Calculated properties

zero-bias MIM junction of FE HfO2(111) (Pca2_1) with Ru(0001) on both sides, 6 cation planes thick, hcp Ru strained to fit the film, abrupt single-domain model, polarization counted from cubic fluorite, with 1/2 O added for each outermost cation at its top interface by LDA on r2SCAN+rVV10 geometries (remark: not checked against measurements) -> up-minus-down polarization difference in n-type SBH, averaged over both electrodes 0.01 eV, net energy change on reversing the polarization from down to up -0.51 J m⁻²
short-circuited Al/PbZr0.5Ti0.5O3/Al heterostructure (tetragonal P4mm film, all layers (001)-oriented), 16 cation planes thick, ending in (Zr,Ti)O2 below and PbO above, ordered alloy, fcc Al strained to fit the film, abrupt single-domain model by LDA on r2SCAN+rVV10 geometries (remark: not checked against measurements; an electrode reconstructed; carriers spilled into the film in r2SCAN+rVV10, so barriers and fields reflect a pinned band edge, not the interface) -> up-minus-down polarization difference in n-type SBH, averaged over both electrodes -0.47 eV
wurtzite Al0.67Sc0.33N(0001) film sandwiched between two W(110) electrodes under short-circuit boundary conditions, 8 cation planes thick, ordered alloy with zigzag chains of the rarer cation, bcc W strained to fit the film, abrupt single-domain model, with 1/3 N added for each outermost cation at its top interface by TASK on r2SCAN+rVV10 geometries (remark: not checked against measurements) -> up-minus-down polarization difference in n-type SBH, averaged over both electrodes -0.12 eV
zero-bias MIM junction of FE Hf0.5Zr0.5O2(001) (Pca2_1) with Mo(110) on both sides, 8 cation planes thick, ordered alloy, bcc Mo strained to fit the film, abrupt single-domain model, polarization counted from cubic fluorite, with 1 O added for each outermost cation at its top interface by PBEsol on r2SCAN+rVV10 geometries (remark: not checked against measurements) -> up-minus-down polarization difference in n-type SBH, averaged over both electrodes -0.08 eV
FE Hf0.5Zr0.5O2(111) (Pca2_1) between (111)-oriented platinum plates with no voltage across them, 6 cation planes thick, ordered alloy, fcc Pt strained to fit the film, abrupt single-domain model, polarization counted from cubic fluorite, with 1/2 O added for each outermost cation at its top interface by PBEsol on r2SCAN+rVV10 geometries (remark: not checked against measurements; an electrode reconstructed) -> up-minus-down polarization difference in n-type SBH, averaged over both electrodes 0.28 eV, net energy change on reversing the polarization from down to up -0.57 J m⁻²
a shorted capacitor of wurtzite Al0.67Sc0.33N (0001) between Pt(111) electrodes, 8 cation planes thick, ordered alloy with zigzag chains of the rarer cation, fcc Pt strained to fit the film, abrupt single-domain model, with Sc in place of all the outermost cations at its top interface by PBEsol on r2SCAN+rVV10 geometries (remark: not checked against measurements; a band edge may be pinned at the Fermi level) -> up-minus-down polarization difference in n-type SBH, averaged over both electrodes 0.29 eV
zero-bias MIM junction of FE Hf0.5Zr0.5O2(001) (Pca2_1) with W(110) on both sides, 8 cation layers thick, ordered cation sublattice, bcc W matched to the film's in-plane cell, single-domain model with abrupt interfaces, polarization taken relative to cubic fluorite, Pt-substituted first electrode plane at the top interface by r2SCAN+rVV10 (remark: not checked against measurements; an electrode reconstructed) -> up-minus-down polarization difference in n-type SBH, averaged over both electrodes 0.28 eV, net energy change on reversing the polarization from down to up -1.10 J m⁻², top-electrode voltage that equalises the energies of the two polarisation states (to first order) 0.89 V
FE Hf0.5Zr0.5O2(111) (Pca2_1) between (111)-oriented rhodium plates with no voltage across them, 6 cation planes thick, ordered alloy, fcc Rh strained to fit the film, abrupt single-domain model, polarization counted from cubic fluorite, with 1/2 H added for each outermost cation at its top interface by PBEsol on r2SCAN+rVV10 geometries (remark: not checked against measurements) -> up-minus-down polarization difference in n-type SBH, averaged over both electrodes -0.05 eV, net energy change on reversing the polarization from down to up -0.20 J m⁻²
zero-bias MIM junction of FE ZrO2(001) (Pca2_1) with W(110) on both sides, 8 cation planes thick, bcc W strained to fit the film, abrupt single-domain model, polarization counted from cubic fluorite, with 1/2 H added for each outermost cation at its top interface by PBEsol on r2SCAN+rVV10 geometries (remark: not checked against measurements) -> up-minus-down polarization difference in n-type SBH, averaged over both electrodes -0.08 eV, net energy change on reversing the polarization from down to up -0.09 J m⁻²
zero-bias MIM junction of FE ZrO2(111) (Pca2_1) with Ru(0001) on both sides, 6 cation planes thick, hcp Ru strained to fit the film, abrupt single-domain model, polarization counted from cubic fluorite, with 1/2 H added for each outermost cation at its top interface by LDA on r2SCAN+rVV10 geometries (remark: not checked against measurements) -> up-minus-down polarization difference in n-type SBH, averaged over both electrodes -0.09 eV, net energy change on reversing the polarization from down to up -0.18 J m⁻²
a shorted capacitor of polar (Pca21) Hf0.5Zr0.5O2 (001) between Ta-ended TaN(111) electrodes, 8 cation planes thick, ordered alloy, rock-salt TaN strained to fit the film, abrupt single-domain model, polarization counted from cubic fluorite, with 1/2 F added for each outermost cation at its top interface by LDA on r2SCAN+rVV10 geometries (remark: not checked against measurements; an electrode reconstructed) -> up-minus-down polarization difference in n-type SBH, averaged over both electrodes -0.56 eV, net energy change on reversing the polarization from down to up -0.09 J m⁻²
zero-bias junction of FE HfO2(001) (Pca2_1) with Ti-terminated TiN(111) on both sides, 8 cation planes thick, rock-salt TiN strained to fit the film, abrupt single-domain model, polarization counted from cubic fluorite, with 1/2 O removed and 1/2 F added for each outermost cation at its top interface by RPBE on r2SCAN+rVV10 geometries (remark: not checked against measurements) -> up-minus-down polarization difference in n-type SBH, averaged over both electrodes -0.26 eV, net energy change on reversing the polarization from down to up -0.16 J m⁻²